DFT results

Compound & Symmetry & System & Theory & Remark & Result \\
\hline
Al(111) surface carrying 21.8 adsorbed oxygen atoms per nm², with no termination before adsorption & - & removal of one surface atom as AlO(g), 0.83 nm² surface cell & RPBE//r2SCAN+rVV10 & not checked against measurements; a rebuilt layer, which a real surface needn't reach; an upper bound & energy cost of removal at the easiest site found, with any ligands abstracted from the surface 6.41 eV \\
Pca2_1 HfO₂ (001) slab in vacuum (6 cation layers) & - & c-axis polarization, 1×2 surface periodicity, positive face gaining and negative face losing 1 O²⁻ per 52 Å² & r2SCAN+rVV10 & not checked against measurements & avg. O bond length (O CN = 2, negative polar face) 1.96 angstrom; average Bader charge of O bonded to 2 cations at the negative polar face -1.23 e; avg. O bond length (O CN = 3, negative polar face) 2.13 angstrom; average Bader charge of O bonded to 3 cations at the negative polar face -1.34 e \\
Pt single atom + V_S(top) + V_S(bottom), nearest pair, in free-standing 1T-PtS₂ monolayer & - & activated state for permeation through the membrane & r2SCAN+rVV10 & - & vertical distance from the sheet midplane 0.30 angstrom; q_Bader(Pt) 0.07 e; Hirshfeld moment on Pt 0.00 Bohr magnetons; total spin moment of the cell 0 Bohr magnetons; nearest-neighbour Pt–S distance 2.24 angstrom; shortest Pt-Pt distance 2.50 angstrom \\
clean copper (111) surface & - & reaction C5H7O2* + H2O → Hacac + OH* at a full inhibitor layer of acetylacetone (enol) (bound by Hacac → C5H7O2* + ½ H2; 2.7 per nm²), 1.48 nm² supercell & rev-vdW-DF2//r2SCAN+rVV10 & r2SCAN+rVV10 missed its lab check on layers' densities and losses; from a constrained structure, not a true saddle & transition-state energy relative to the separated reactants -0.04 eV \\
Sr₃Al₂Ge₂ & Immm & relaxed using the r2SCAN functional, a the shortest axis and c the longest & hybrid DFT (HSE06) & - & specific Sharvin conductance, (001) plane 0.0461 ×10¹⁵ S/m²; specific Sharvin conductance, (100) plane 0.227 ×10¹⁵ S/m²; specific Sharvin conductance, (010) plane 0.183 ×10¹⁵ S/m²; specific Sharvin conductance, (110) plane 0.221 ×10¹⁵ S/m²; specific Sharvin conductance, (101) plane 0.222 ×10¹⁵ S/m²; specific Sharvin conductance, (011) plane 0.179 ×10¹⁵ S/m² \\
interstitial metal atom, Ge, in organosilicate low-k dielectric (SiCOH) with [CH3]/[Si] = 2/3 & - & net charge 0, mean of the cells & PBEsol on r2SCAN geometries & not checked against measurements; the glass is a bond-switching model; an electronic state is unsure & migration barrier over 10 Å from the lowest-energy site 2.39 eV \\
In-Ga-Zn oxide (amorphous, 1:3:6 metal atomic ratio) & - & Ga atom (with a share of the trapped electrons; neighbours O at 1.84, 1.90 and 1.90 Å; nearest metal Ga at 2.34 Å; 2.94 Å from the defect) at interstitial H (charge -1; as a hydroxyl; nearest metals Ga at 2.4 Å, Zn at 2.5 Å, Zn at 2.6 Å, Zn at 2.7 Å and Ga at 2.9 Å) & LAK on r2SCAN geometries & such values missed their lab check; a learned potential made the glass; metals trap two of the electrons, and in HSE06 such forms are almost never as stable as charge +1; includes a lasting rearrangement of the glass & ⁷¹Ga quadrupolar coupling constant C_Q -26.0 MHz; quadrupole asymmetry parameter η 0.36 \\
bare Mo(110) versus 4H-SiC(0001), with one H on each top Si atom & - & initial uptake of MoOCl4 with no inhibitor, under 10 Pa of precursor & transition-state theory on r2SCAN+rVV10 (no better than guessing on published processes) & this method missed its lab check on sticking probabilities; first steps on ideal surfaces, not a film's selectivity; the limits are for a further step that takes 1 s or no time; this approach missed its lab check on selectivity; uptake on Mo(110) may be too high & lower limit of log10 of the uptake rate on Mo(110) over that on H-terminated SiC (550 °C) 12.6; upper limit of log10 of the uptake rate on Mo(110) over that on H-terminated SiC (550 °C) 15.5 \\